Simulation summary

Compound & Case & Method & Remark & Electron affinity [eV] \\
\hline
HfSeTe & two-dimensional structure, +1.5% in-plane biaxial strain & DFT (r2SCAN) & - & 4.7 \\
SnTiO3 & sheet, on the lattice of SnHfO3 & SCAN & - & 3.5 \\
BiGe$_2$SbS$_5$ & two-dimensional structure, +2.25% in-plane biaxial strain & DFT (PBE) & doubtful & 5.3 \\
titanium tin sulfide TiSn$_2$S$_6$ & two-dimensional structure, +0.75% in-plane biaxial strain & DFT (PBE) & - & 5.9 \\